HSE06-D3(BJ)//r2SCAN+rVV10 with a ωB97M-V cluster correction predicts that the etch step (*Si)GeF3 + HF(g) + H2O(g) → *SiH + GeF4(g) + H2O(g) (HF breaking the last Ge-Si back bond, with H2O as the proton's relay; once the site has reacted with 2 HF) on Si0.5Ge0.5(100)-(2×1), with one H on each dimer atom (at the Ge that starts bonded to F at 1.73, F at 1.75, F at 1.75 and Si at 2.39 Å, whose 2.39 Å bond breaks, 1.22 nm² cell) (remark: r2SCAN+rVV10 missed its lab check on barriers; a lower path may exist; may include the relief of strain in an etched pit; one random arrangement of the alloy) has a backward barrier from the surface-bound products of 2.44 eV.

PBEsol ΔSCF on r2SCAN+rVV10 geometries predicts that an F atom (bonded to Si of the surface; one of 2 alike) of reacted ClF3 (split into ClF (with no bond to the surface) and 2 × F (on Si)) on 4H-SiC(0001):H (one H on every first-layer Si) (adsorbate coverage of 1.02 per nm²) (remark: not checked against measurements; other products may be lower) has an EB(F 1s) minus mean EB of the 3 F bonded to Cl in gaseous ClF3 of -2.46 eV.

harmonic transition-state theory on rev-vdW-DF2 gives the reaction Ru(cyclo[CCHCHCHCH])* → Ru* + cyclo[CCHCHCHCH]* on Ru(10-15) (remark: this method missed its lab check on barriers; an adsorbate's ring lies on the surface, and has nearly left its metal) a log10 of the forward rate constant in s⁻¹ at 200 °C of 3.1, a log10 of the forward rate constant in s⁻¹ at 300 °C of 4.8 and a log10 of the forward rate constant in s⁻¹ at 400 °C of 6.0.

harmonic transition-state theory on r2SCAN+rVV10//rev-vdW-DF2 gives the reaction Mo(PhEt)2* + O* → Mo(PhEt)* + cyclo[C(CH2CH3)(O)CHCHCHCHCH]* on Mo(110) precovered with 9.1 O per nm² (1.75 nm² cell, PhEt: ethylbenzene) (remark: the same calculation in rev-vdW-DF2 missed its lab check on clean surfaces' barriers; includes a transfer of charge that depends on the cell, and is probably overstated; the path may rise further; only an estimate, as no saddle converged; may be too fast, as any rise to the separated fragments isn't counted) a log10 of the forward rate constant in s⁻¹ at 200 °C, per site at unit coverages of -4.9, a log10 of the forward rate constant in s⁻¹ at 300 °C, per site at unit coverages of -1.9 and a log10 of the forward rate constant in s⁻¹ at 400 °C, per site at unit coverages of 0.2.

ωB97X-D3(BJ) gives the reactant complex of the gas-phase abstraction Ru(C2H5)Cp(CO)2 + Br → Ru(CH3CH)Cp(CO)2 + HBr (doublet spin state) a length of the C–H bond that is cleaved in the reaction of 1.10 angstrom, a Mayer bond order (MBO) of the C–H bond cleaved during the reaction of 0.94, a r(Br–H) for the bond made in the reaction of 5.39 angstrom and a Br-H MBO (bond formed on reaction) of 0.00.

HSE06 ΔSCF gives an O atom (bonded to 4 Hf at 2.08 to 2.22 Å; 2.6 Å from the defect's centre; 2.4 Å into the monoclinic HfO2 from the interface) at an O vacancy (charge -2; 3.4 Å into the monoclinic HfO2 from the interface) in a stack of amorphous SiO2 with a monoclinic HfO2(001) overlayer (remark: atoms' shifts narrowly missed their lab check; one small model of the interface) an O 1s core-electron binding energy (CEBE) minus its mean inside the monoclinic HfO2 without the defect of -0.07 eV.

r2SCAN+rVV10//rev-vdW-DF2 predicts that SiH3SiH2SiH2 adsorbed on Si-terminated C54-TiSi2(111) precovered with 1.7 C6H6 per nm² (1.82 nm² cell) (remark: the same calculation in rev-vdW-DF2 missed its lab check on clean surfaces; an adsorbed state may be short-lived) has a formation energy (reference species: SiH4(g), H2(g)) of -0.93 eV.

r2SCAN+rVV10 on rev-vdW-DF2 geometries gives an ordered monolayer of the amine C8H19N (R-NH2 → RNH2*, R = octyl) on Cu(110) (clean surface) (molecules packed at 5.58 per nm², 1 to a cell) (remark: not checked against measurements) a φ (uncoated substrate) of 4.55 eV.

PBEsol predicts that wurtzite GaN co-doped with Li (4.17% of cation sites) and Si (8.33% of cation sites) (zero stress, single Ga42Si4Li2N48 SQS, homogeneous polarization switching via the nonpolar h-BN-like phase) (remark: the same calculation in r2SCAN+rVV10 missed its lab check; real films switch at far lower fields) has an intrinsic coercive field from the maximum slope of the switching path, forward of 40.0 MV/cm and a backward intrinsic coercive field (maximum-slope estimate from the switching path) of 41.5 MV/cm.

PBE0-D3(BJ)/SMD//B3LYP-D4 with no outer waters predicts that the substitution of H2PO4⁻ for H2O in aqueous [Ti(H2O)6]³⁺ to form [Ti(H2PO4)(H2O)5]²⁺ (ligand, in any protonation state: phosphate) (remark: the same calculation in ωB97M-V/SMD missed its lab check; the method's mean absolute error on like measurements is 10.0 log units) has a log stability constant (log₁₀ K) at 25 °C of 10.7.

HSE06 on r2SCAN geometries predicts that an O atom (bonded to 2 In and 2 Zn; 3.85 Å from the defect) at interstitial H (charge -1; as H on metal; nearest metals Zn at 1.7 Å, Zn at 1.8 Å, In at 2.9 Å, Zn at 3.0 Å and Zn at 3.2 Å) in indium zinc oxide (amorphous, 1 In per 2 Zn) (remark: such values missed their lab check; a learned potential made the glass; usually not the lowest form at this charge) has a C_Q (e²qQ/h) of ¹⁷O of 1.47 MHz.

HSE06 predicts that B≡Ge3 in place of •Ge≡Ge3 near the (001) Ge/Al2O3 interface (bottom interface Ge(001)/Al2O3, no. 2, 0.5 Å on the Ge side) (remark: one site in one model) has a total spin magnetic moment (q = 0) of 0.00 Bohr magnetons, a shortest bond length of the B atom, to Ge, charge state 0 of 2.069 angstrom and a net atomic charge on the B atom from IAO population analysis, charge state 0 of -0.31 e.